MnNiZn (Cmcm)
functional: r²SCAN, at 300 K with vibrations
volume at 300 K with vibrations by r2SCAN: 12.65 Å³ per atom